First-principles data

DFT-r2SCAN gives orthorhombic Pd3Mn2Li [Pmma, No. 51] a largest atomic moment of 4.12 μB, a magnetisation of 0.00 T, a size of the spin polarisation at Fermi level of 0.00 % and a lead of parallel spins over the best other order of -90 meV per magnetic atom. r2SCAN+U predicts that orthorhombic WVO4 [Cmmm, No. 65] has a largest atomic moment of 1.55 μB, a magnetisation of 0.53 T and a lead of parallel spins over the best other order of 10 meV per magnetic atom. DFT-r2SCAN predicts that ScFe10Co5Be32 [F-43m] has a largest atomic moment of 2.70 μB, a magnetisation of 0.85 T, a size of the spin polarisation at Fermi level of 6 % and a lead of parallel spins over the best other order of 48 meV per magnetic atom. DFT-r2SCAN predicts that orthorhombic Ga6Co5 [Immm, No. 71] has a largest atomic moment of 0.80 μB, a magnetisation of 0.00 T and a size of the spin polarisation at Fermi level of 0.00 %. DFT-r2SCAN gives ZrMnSi2 [Immm] a largest atomic moment of 2.45 μB, a magnetisation of 0.00 T, a size of the spin polarisation at Fermi level of 0.00 % and a lead of parallel spins over the best other order of -40 meV per magnetic atom. r2SCAN+U predicts that monoclinic Cu2Y2O5 [P21/m, No. 11] has a largest atomic moment of 0.62 μB, a magnetisation of 0.00 T and a lead of parallel spins over the best other order of -35 meV per magnetic atom. DFT-r2SCAN gives tetragonal IrCo2Mn [P4mm, No. 99] a largest atomic moment of 3.62 μB, a magnetisation of 0.95 T, a size of the spin polarisation at Fermi level of 28 % and a lead of parallel spins over the best other order of -21 meV per magnetic atom. DFT-r2SCAN predicts that InMoN2 [P42/mmc] (remark: the magnetic order is undecided) has a largest atomic moment of 0.14 μB, a magnetisation of 0.04 T, a size of the spin polarisation at Fermi level of 6 % and a lead of parallel spins over the best other order of 4 meV per magnetic atom.